Calculated properties

gaseous CoOCl2
functional: ωB97M-V//ωB97X-D3(BJ)
energy of the sextet relative to the quartet: 21.6 kJ/mol

polar orthorhombic (Pca21) Hf0.75Zr0.25O2 with Ti on 6.25% of the cation sites, stress-free, one quasi-random Hf23Zr7Ti2O64 cell
functional: GGA-PBEsol
remark: not checked against measurements
lattice parameter a: 5.225 Å
b-axis lattice parameter: 5.006 Å
c-axis length: 5.034 Å

first intermediate in the aqueous cleavage of the Hf-O bond of Hf(OH)3-OY(OH)2(H2O) (a cluster model of doped or mixed HfO2) by H3PO4, 3 further explicit waters, etchant at 1 mol/L, a path on which the metal first binds the new group; at this point: with the bond whole and a new group other than water on the metal
functional: ωB97M-V/SMD//B3LYP-D4
Wiberg bond order (WBO) of the hafnium–oxygen bond to the leaving group: 0.48
IAO charge on the central Hf atom: 1.72 e
IAO charge q(O) of the leaving atom: -0.81 e

4H-silicon carbide, Cl$_\text{C}$-B$_\text{Si}$, 4H polytype, charge -1, C1 symmetry
functional: PBEsol at r2SCAN's lattice
average B–C bond length over 3 bonds to the defect B: 1.641 Å

the aqueous reaction H2O + Sc(OH)2(NHScF(OH)(H2O))(H2O) → Sc(OH)2(NH2)(H2O) + ScF(OH)2(H2O), undissociated molecules at 1 mol/L in pure water, no explicit solvent
functional: ωB97M-V/C-PCM//B3LYP-D4
remark: checked against only a few measurements
free energy of reaction ΔG$_{r}$ (T = 25 °C): -46.1 kJ mol⁻¹

monoclinic HfO2 in P21/c, Ti on Hf's site next to Y on Hf's site, charge 0, spin 1/2, about C1 symmetry, nucleus: O with 3 Hf at 2.16 to 2.19 Å and 1 O at 2.26 Å, with the most spin
functional: PBEsol on HSE06 geometries
remark: a lower, rearranged state exists
isotropic ¹⁷O HFCC: -33.2 MHz
anisotropic part b of the ¹⁷O hyperfine interaction (A∥ = a$_{iso}$ + 2b): -79.7 MHz
nuclear quadrupole coupling constant of ¹⁷O: -7.37 MHz
site spin magnetisation (Voronoi-cell integration): 0.509 electrons

reaction Al(N(CH$_{3}$)$_{2}$)2* + CuI* → Al(N(CH$_{3}$)$_{2}$)2I* + Cu* on Al/Cu-terminated η2-CuAl(001) (axes b < c < a)
functional: r2SCAN+rVV10//rev-vdW-DF2
remark: the same calculation in rev-vdW-DF2 missed its lab check
E$_{TS}$ − E$_{IS}$, with the reactants adsorbed separately as the initial state: 0.86 eV

amorphous InGaZnO_x (In/Ga/Zn molar ratio 2/1/1), O atom (bonded to 2 In and 1 Ga; 2.02 Å from the defect) at two interstitial H from a split H2 (charge 0; as one H on metal and a hydroxyl; the metals nearest to either H are In at 1.7 Å, Zn at 2.5 Å, Ga at 2.6 Å, In at 2.6 Å and Ga at 3.0 Å)
functional: HSE06 on r2SCAN geometries
remark: such values missed their lab check; a learned potential made the glass; the structure isn't a minimum in HSE06
oxygen-17 quadrupolar coupling C_Q: 2.77 MHz

amorphous Ga$_{2}$O$_{3}$ (a-Ga$_{2}$O$_{3}$), O atom (of a hydroxyl; neighbours Ga at 1.92 Å (which has 5 O), Ga at 1.96 Å (3 O); H at 0.976 Å; 0.98 Å from the defect) at interstitial H (charge -1; as a hydroxyl; nearest metals Ga at 2.4 Å, Ga at 2.5 Å, Ga at 2.7 Å, Ga at 2.9 Å and Ga at 3.2 Å)
functional: r²SCAN
remark: such values missed their lab check; a learned potential made the glass; metals trap two of the electrons; includes a lasting rearrangement of the glass; the sign means little, as η is near 1
oxygen-17 quadrupolar coupling C_Q: 6.32 MHz
η$_{Q}$: 0.84

amorphous SiO2 with 4.1 F per nm², ligand transfer F* + In(CH3)3 → CH3* + InF(CH3)2, which hands CH3 to a top Si atom (originally bonded to 3 O and 1 F), 1.45 nm² cell
functional: ωB97M-V//r2SCAN+rVV10 with a CCSD(T) cluster correction
remark: not checked against measurements; one patch of a glass that a learned potential made; the surface is metastable, as it has a lower form
pre-reaction adsorption energy, negative for a bound state: -0.70 eV
energy of the separated products relative to the separated reactants: 0.22 eV
final-state energy before desorption, relative to the separated reactants: -0.48 eV
E$_{des}$ of the gaseous product: 0.71 eV

noncentrosymmetric orthorhombic Pca2₁ polymorph of ZrO$_{2}$, clamped to the polar phase's (011) plane at 0% biaxial strain, in its own lowest orientation
functional: r2SCAN+rVV10
average Bader charge of Zr: 2.69 e
average Bader charge of O: -1.35 e

clean Ru(0001) surface, band of the antisymmetric Ru-N stretch of NH2 bonded to two Ru (one mode per cell) at the reacting site before the step NH2* → NH* + H* (earlier: NH2 is adsorbed alone), 1.0 nm² cell
functional: r2SCAN+rVV10
d$_{avg}$ of the bonds involved in the stretching mode: 2.110 Å
interatomic force constant along the bond axis, from the Cartesian Hessian: 7.0 eV/Å²